Computed values

orthorhombic ZrTi3B4 [Pmm2, #25]
functional: GAM
remark: doubtful: it includes the strain energy of another functional's geometry
formation energy per atom: -0.73 eV/atom

Y4S4TeSe [C2/m]
functional: DFT-LDA
formation energy per atom: -2.07 eV/atom

CoPt2Ni [P4/mmm]
functional: r2SCAN meta-GGA
formation energy per atom: -0.15 eV/atom

tetragonal LiMg2AlO4 [I-42m, #121]
functional: MACE-MPA-0 (machine-learned potential)
formation energy per atom: -2.80 eV/atom

monoclinic La3Tl3S3Te2Se [Cm, #8]
functional: PET-OMat-S (machine-learned potential)
formation energy per atom: -1.40 eV/atom

Ge2O3 [P21/c]
functional: r2SCAN meta-GGA
formation energy per atom: -1.43 eV/atom

trigonal GaGeP [P3m1, #156]
functional: r2SCAN meta-GGA
formation energy per atom: -0.31 eV/atom

rhombohedral Ca3Sb2S4Te2 [R-3m, #166]
functional: r2SCAN meta-GGA
remark: doubtful: it includes the strain energy of another functional's geometry
formation energy per atom: -1.39 eV/atom

LaSc2In3Te6 [Cm]
functional: DFT-LDA
formation energy per atom: -0.90 eV/atom

monoclinic InGaAl4N5As [Cm, #8]
functional: r2SCAN meta-GGA
formation energy per atom: -0.90 eV/atom

rhombohedral MgPbF6 [R-3, #148]
functional: SevenNet-0 (machine-learned potential)
formation energy per atom: -2.49 eV/atom

orthorhombic La2Pd2Ge [Immm, #71]
functional: HSE06 hybrid DFT
remark: doubtful: it includes the strain energy of another functional's geometry
formation energy per atom: -1.01 eV/atom

monoclinic AgHg2LuSe2S2 [Cm, #8]
functional: DFT (PBEsol)
formation energy per atom: -0.61 eV/atom

rhombohedral VW4 [R-3m, #166]
functional: PET-OMAD-S (machine-learned potential)
formation energy per atom: -0.07 eV/atom

tetragonal LiCa2PO [P4/mmm, #123]
functional: HSE06 hybrid DFT
formation energy per atom: -1.83 eV/atom

monoclinic Ca2ScWO6 [C2/m, #12]
functional: r²SCAN+D3(BJ)-ATM
formation energy per atom: -3.16 eV/atom

tetragonal NiPt2Pd [P4/mmm, #123]
functional: r²SCAN-L
formation energy per atom: -0.10 eV/atom

trigonal Ti2N2S [P-3m1, #164]
functional: r2SCAN meta-GGA
formation energy per atom: -1.62 eV/atom

NaTl2TaO4 [Cm]
functional: SevenNet-l3i5 (machine-learned potential)
formation energy per atom: -1.86 eV/atom

rhombohedral BaCu2Si [R-3m, #166]
functional: MACE-MPA-0 (machine-learned potential)
formation energy per atom: -0.27 eV/atom

monoclinic Rb2PdCd2Cl8 [C2/m, #12]
functional: r²SCAN+D3(BJ)-ATM
formation energy per atom: -1.53 eV/atom

trigonal RbCsZn2P2 [P-3m1, #164]
functional: r2SCAN meta-GGA
formation energy per atom: -0.54 eV/atom

BiGaO3 [Cm]
functional: MACE-MPA-0 (machine-learned potential)
formation energy per atom: -1.70 eV/atom

cubic YScInGa [F-43m, #216]
functional: MACE-MPA-0 (machine-learned potential)
formation energy per atom: -0.49 eV/atom

Mo2GeN [P63/mmc]
functional: TM
formation energy per atom: -0.16 eV/atom

cubic Zr3Zn [Pm-3m, #221]
functional: HSE06 hybrid DFT
formation energy per atom: -0.08 eV/atom

TiGe3 [I4/mmm]
functional: rev-vdW-DF2
remark: doubtful: it includes the strain energy of another functional's geometry
formation energy per atom: 0.00 eV/atom

tetragonal YPdGa2Al4 [P4/mmm, #123]
functional: MACE-MPA-0 (machine-learned potential)
formation energy per atom: -0.53 eV/atom

Cd3Zn2S4Te [Imm2]
functional: SevenNet-l3i5 (machine-learned potential)
formation energy per atom: -0.63 eV/atom

orthorhombic SrPt3O6 [Cmmm, #65]
functional: DFT (PBEsol)
formation energy per atom: -1.11 eV/atom

monoclinic Mo2SSe3 [C2/m, #12]
functional: DFT-LDA
remark: doubtful: it includes the strain energy of another functional's geometry
formation energy per atom: -0.81 eV/atom

orthorhombic tungsten triselenide (WSe3) [Imma, #74]
functional: r2SCAN meta-GGA
formation energy per atom: -0.11 eV/atom